{"formula": "Cu4Nb", "sg": "No. 87", "xc": "PBEsol", "lowest optical phonon frequency at Γ (imaginary shown as negative) [1/cm]": 132.6}
{"formula": "γ-TaNO", "case": "ε_biax = -0.8% in the (001) plane", "xc": "r2SCAN", "lowest optical phonon frequency at Γ (imaginary shown as negative) [1/cm]": 78.20, "average ε_∞": 6.689, "direction-averaged n(0)": 2.586}